DFT results

Task: estimate the DFT (r2SCAN) result for ikunolite (Bi<sub>4</sub>S<sub>3</sub>) (R-3m).
Answer: magnetic moment 0.00 μB per atom

Q: What does r2SCAN+rVV10 give for GaZnAgTe<sub>3</sub> (C222<sub>1</sub>)?
A: The shear modulus is 20 GPa and the Young's modulus is 53 GPa.

Task: estimate the r2SCAN+rVV10 result for Ta<sub>2</sub>MnTe<sub>6</sub> (C2/m).
Answer: formation energy -0.40 eV per atom

Task: estimate the r2SCAN+rVV10 result for BaMg2Cl6 (P-31m).
Answer: volume 26.8 Å³ per atom

Task: estimate the hybrid DFT (HSE06) result for InSbO<sub>4</sub> (Cmmm).
Answer: computed least direct gap 2.52 eV and computed band gap with spin-orbit coupling 2.53 eV

Task: estimate the r2SCAN+rVV10 result for TaMn<sub>2</sub>Se<sub>6</sub> (C2/m).
Answer: magnetic moment 0.76 μB per atom

Task: estimate the r2SCAN+rVV10 result for NiMn<sub>2</sub> (Pnma).
Answer: surface energy of the lowest termination of the easiest face 2.07 J/m² and work function of the lowest termination of the easiest face 4.74 eV

Q: What does DFT (r2SCAN) give for Ti<sub>5</sub>CaO<sub>11</sub> (Pnma)?
A: The energy of a vacancy of O in a face is 5.70 eV.

Q: What does r2SCAN+rVV10 give for GdI3 (C2/m)?
A: The bulk modulus is 11 GPa.

Q: What does DFT (r2SCAN) give for BaSb2O6 (P-31m)?
A: The magnetic moment is 0.00 μB per atom.

Task: estimate the DFT (r2SCAN) result for H at an interstitial site in CuNi<sub>4</sub>Tb (Cmmm) (remark: 4f moments left out).
Answer: binding energy of one added H atom 0.14 eV, volume that one added H atom takes up 2.7 Å³ and change of the cell's net moment with one H atom added -0.66 μB

Q: What does DFT (r2SCAN) give for Sn<sub>2</sub>Mn<sub>3</sub>Cu<sub>3</sub>Li<sub>4</sub>O<sub>16</sub> (C2/m)?
A: The formation energy is -1.70 eV per atom.

Q: What does DFT (r2SCAN) give for Bi2Zr2O7 (Fd-3m)?
A: The shear modulus is 77 GPa and the Young's modulus is 199 GPa.

Task: estimate the the study of a defect in HSE06 (with r2SCAN's lattice and size correction) result for a Sb atom occupying an As lattice site in monazite-type NdAsO<sub>4</sub> (remark: 4f levels left out).
Answer: defect's donor level by HSE06, below the conduction-band bottom 5.58 eV and defect's acceptor level by HSE06, above the valence-band top 4.29 eV

Q: What does DFT (r2SCAN) give for a (100) slab of CsCl-type ZnZr?
A: The surface energy is 1.99 J/m².

Q: What does DFT (r2SCAN) give for the (0001) surface of AlB2-type YB2 (P6/mmm)?
A: The surface energy is 2.81 J/m².

Q: What does DFT (r2SCAN) give for Tc<sub>2</sub>ZrPa (Fm-3m)?
A: The volume is 18.9 Å³ per atom.

Task: estimate the r2SCAN+rVV10 result for Ho<sub>5</sub>Sb<sub>4</sub>Se (I4/m).
Answer: elongation of the equilibrium shape 1, flatness of the equilibrium shape 1.008, mean surface energy of the equilibrium shape 0.75 J/m², formation energy of a 5 nm particle -1.330 eV per atom and sphericity of the equilibrium shape 0.81

Q: What does DFT (r2SCAN) give for ErAlO3 (Pnma)?
A: The bulk modulus is 219 GPa.

Q: What does DFT (r2SCAN) give for Ag<sub>2</sub>SiSe<sub>3</sub> (Cmc2<sub>1</sub>)?
A: The electronic permittivity by r2SCAN is 7.51.

Q: What does DFT (r2SCAN) give for CaSrSi (Pnma)?
A: The magnetic moment is 0.00 μB per atom.

Task: estimate the DFT (r2SCAN) result for a (001) slab of L-Mg<sub>2</sub>NF.
Answer: ionization energy 4.24 eV

Task: estimate the the study of adsorption in HSE06 (starting from r2SCAN's structures) result for a (100) slab of Ni<sub>5</sub>S<sub>8</sub> (F-43m).
Answer: adsorption energy of H by HSE06 -0.36 eV, adsorption energy of CO by HSE06 -0.409 eV and adsorption energy of H less that of CO by HSE06 0.05 eV

Q: What does r2SCAN+rVV10 give for SnHgTl<sub>2</sub>Se<sub>4</sub> (I-42m)?
A: The density is 7.76 g/cm³, the energy above competing phases is -14 meV/atom and the cohesive energy is 2.90 eV/atom.
As measured, it has a density of 7.7871 g/cm³ (tetragonal, X-ray density).

Task: estimate the r2SCAN+rVV10 result for Sn<sub>4</sub>Au<sub>3</sub> (R-3m).
Answer: volume 23.6 Å³ per atom

Q: What does r2SCAN+rVV10 give for Na2AgIn3 (Cm)?
A: The magnetic moment is 0.00 μB per atom.

Q: What does DFT (r2SCAN) give for Rh<sub>3</sub>LaSb<sub>2</sub> (C2/m)?
A: The formation energy is -0.82 eV per atom.

Task: estimate the HSE06+D3 result for ZnRb<sub>2</sub>GeTe<sub>4</sub> (I-42m).
Answer: volume 31.5 Å³ per atom

Q: What does r2SCAN+rVV10 give for a (01-11) slab of Nd<sub>2</sub>O<sub>2</sub>Se (P-3m1) (remark: 4f levels left out)?
A: The semilocal electron affinity is 2.63 eV and the semilocal ionisation energy is 5.10 eV.

Task: estimate the DFT (r2SCAN) result for a (010) slab of GaMg<sub>2</sub>PN<sub>4</sub> (Pc).
Answer: ionization energy 4.77 eV

Q: What does r2SCAN+rVV10 give for LiNaSe (Pnma)?
A: The formation energy is -1.36 eV per atom.

Task: estimate the r2SCAN+rVV10 result for Cr<sub>2</sub>MnTe<sub>4</sub> (C2/m).
Answer: density 6.26 g/cm³, energy above competing phases 12 meV/atom, cohesive energy 3.46 eV/atom and states at Fermi level 0.17 per eV per atom